Calculated properties

1. fluorinated monoclinic ZrO2(-111), with 18.0 F per nm², etch step *ZrF5 + HCl(g) → *ZrF5-Cl + H (on 1 O) (HCl splitting its H-Cl bond), periodic slab with a lateral area of 1.33 nm²: r2SCAN+rVV10 (remark: the surface is metastable, as it has a lower form; charges from the smooth valence density) sum of the Bader charges of the atoms from the gas phase at the TS 0.09 e
2. Al diffusion along the Σ11 (113)[1-10] symmetric tilt grain boundary in fcc Cu: RPBE (remark: the same calculation in r2SCAN missed its lab check) energy difference between substitutional Al and the most stable state of Al there 0.00 eV, energy of the Al–vacancy pair on the Cu lattice sites above the Al ground-state configuration there 0.83 eV, energy difference between the Al interstitial or interstitialcy and the most stable state of Al there 1.78 eV